Computed values

| formula | symmetry | system | theory | result | lab value |
|---|---|---|---|---|---|
| monoclinic Ge₂Sb₂Se₅ | Cm | under uniaxial strain of +1% in the [100] direction | r²SCAN | unit cell dimension a 12.86 Å; lattice constant b 5.707 Å | - |
| orthorhombic CdCa₂PSb | Cmc2₁ | under uniaxial strain of -1% in the [100] direction | r²SCAN | unit cell dimension a 4.326 Å; lattice constant b 16.36 Å; unit-cell parameter c 7.626 Å; calculated density 4.250 g/cm^3; mean NN distance 2.789 Å; minimum first-shell distance around Ca 2.860 Å | - |
| triclinic C₁₆H₁₁IO | P1 | - | r²SCAN+D3(BJ) | unit cell dimension a 4.001 Å; lattice constant b 6.456 Å; unit-cell parameter c 12.68 Å; calculated density 1.821 g/cm^3; mean NN distance 1.181 Å; minimum first-shell distance around C 1.080 Å | - |
| dhcp Co | P63/mmc | no spin | GGA-PBEsol | unit cell dimension a 2.408 Å; unit-cell parameter c 7.843 Å; calculated density 9.937 g/cm^3; mean NN distance 2.404 Å | Co (α, hcp, P63/mmc): density = 8.9 g/cm³ (293 K) |
| tetragonal Ni₃CuBa₂P₈ | P-4m2 | under uniaxial strain of -3.6% in the [110] direction | r²SCAN | unit cell dimension a 6.465 Å; unit-cell parameter c 5.891 Å; calculated density 5.145 g/cm^3; mean NN distance 2.359 Å; minimum first-shell distance around Cu 2.281 Å; longest Cu–neighbour distance in the first coordination sphere 2.281 Å | - |
| monoclinic Sn₂NbSe₆ | C2/m | - | r²SCAN+D3(BJ) | unit cell dimension a 13.92 Å; lattice constant b 3.700 Å; unit-cell parameter c 9.112 Å; calculated density 5.850 g/cm^3; mean NN distance 2.639 Å; interaxial angle β in the conventional cell 103.4 deg | - |
| monoclinic La₈Sb₃As₂S₃ | C2/m | under uniaxial strain of +0.5% in the [001] direction | r²SCAN | unit cell dimension a 15.28 Å; lattice constant b 8.810 Å; unit-cell parameter c 8.863 Å; calculated density 5.869 g/cm^3; mean NN distance 3.094 Å; minimum first-shell distance around La 3.052 Å | - |
| monoclinic LiH₃NBr | P2₁ | - | GGA-PBEsol | unit cell dimension a 4.058 Å; lattice constant b 5.737 Å; unit-cell parameter c 6.960 Å; calculated density 2.204 g/cm^3; mean NN distance 1.446 Å; interaxial angle β in the conventional cell 105.0 deg | - |